Computed values

Compound, Symmetry, System, Method, Remark, Surface energy [J/m2]
Li₂PtF₆(001) slab, "P4₂/mnm, tetragonal", t_film = 9.2 Å, rSCAN, doubtful: it includes the strain energy of another functional's geometry, 0.39
Li₂CrO₃(010) slab, "Cc, monoclinic", t_film = 8.4 Å, PET-OMat-S (machine-learned potential), -, 0.83
Sc₅InN₆(100) slab, "C2/m, monoclinic", t_film = 14.3 Å, GGA-PBE, doubtful: it includes the strain energy of another functional's geometry, 2.78
orthorhombic PtSi, Pnma, "(010) surface, 3.6 Å film", r²SCAN, doubtful: it includes the strain energy of another functional's geometry, 1.22